Calculated properties

PbCd2SnSe4 in Pmmm | mBEEF | ΔEf -0.43 eV per atom
Hf5Ni4Ge in P4/mmm | DFT (PBEsol) | electronic DOS in a window of about ±0.2 eV centered on the Fermi energy 0.810 states/eV per atom
CaRh3Ge2 in P6/mmm | PBEsol+DMFT | highest long-lived on-site d-electron moment in the paramagnetic (PM) phase 0.044 μB | maximum short-time (τ = 0) d-shell moment 1.129 μB | effective mass enhancement 1.077
Na6CrFeSi2C2O14 in Pm, +1.5% shear strain between [010] and [100] | hybrid DFT (HSE06) (remark: not the ground state) | average distance from each atom to its closest neighbor 1.693 Å | minimum distance from C to its nearest neighbors 1.262 Å | first-shell C bond distance (max.) 1.290 Å
Nb6Si2BC in C2/m | TM (remark: doubtful: it includes the strain energy of another functional's geometry) | ΔEf -0.73 eV per atom
ErTiSi in P4/nmm | WC | magnetization M 0.91 μ_B/atom
VPtSSe3 in P3m1, at the lattice parameters of TaPtSSe3 | DFT (LDA) | electronic DOS in a window of about ±0.2 eV centered on the Fermi energy 0.476 states/eV per atom | spin polarization near the Fermi level 64.50 % | max. atomic spin moment ms 1.154 μB
LuB2C2 in P4/mbm | TPSS | electronic DOS in a window of about ±0.2 eV centered on the Fermi energy 0.158 states/eV per atom
Na6CuS4 in P6_3mc | PET-OMat-S (machine-learned potential) | compression modulus 32 GPa
InTaO4 in Cmcm | M06-SX | computed bandgap energy 5.15 eV
β-Ga2Se3 in Cc, uniaxial strain ∥ [010]: +1% | hybrid DFT (HSE06) | computed bandgap energy 2.13 eV [experiment: unstrained Ga2Se3 (β, Cc): band gap 2.04 eV (77 K, indirect, electroabsorption)]
In2B2PAs3 in Cm, under biaxial strain of +1.5% in the (010) plane | DFT (r2SCAN) | volume per atom 20.1 Å³ per atom